When Ba₂Ag₂Se₃ [C2/m] is calculated with r2SCAN, the volume is 28.7 Å³ per atom.
We ran PET-OMAD-S (machine-learned potential) on TiGe [Cmcm] and found that its volume is 17.4 Å³ per atom.
When MgSnP2 [I-42d] (+1.2% uniaxial strain along [110]) is calculated with SevenNet-l3i5 (machine-learned potential), the volume is 25.6 Å³ per atom.
When BeCd₆SeTe₆ [R3m] is calculated with r²SCAN0, the volume is 32.3 Å³ per atom.
We ran LDA on AgCu2Pt [P-6m2] and found that its volume is 13.3 Å³ per atom.
We ran PET-OMat-S (machine-learned potential) on Ta₂GeC [P6₃/mmc] and found that its volume is 14.3 Å³ per atom.
We ran HSE06+D3(BJ) on AuAlSSe [Pm] and found that its volume is 22.1 Å³ per atom.
We ran vdW-DF3-opt2 on TiRh₅ [Cmmm] and found that its volume is 13.9 Å³ per atom.
When Ta₄CoCuAl₄ [Amm2] is calculated with HSE12, the volume is 15.4 Å³ per atom.
We ran r2SCAN on IrPtCuAl [F4̄3m] and found that its volume is 13.4 Å³ per atom.
When TiRu₂In [Fm3̄m] is calculated with PET-OMat-S (machine-learned potential), the volume is 15.7 Å³ per atom.
We ran HISS on ZnSnBi2 [I-42d] (+0.75% uniaxial strain along [001]) and found that its volume is 34.2 Å³ per atom.
When GeC2N4 [Pn-3m] is calculated with vdW-DF3-opt2, the volume is 23.4 Å³ per atom.
We ran mBEEF on MgSbS₂Br [C2/m] and found that its volume is 24.6 Å³ per atom.
We ran PBEsol on FrAgF₅ [C2/m] (+1% equibiaxial strain in (010)) and found that its volume is 18.9 Å³ per atom.
When MgHgZn₂O₄ [Pmm2] is calculated with LDA, the volume is 12.6 Å³ per atom.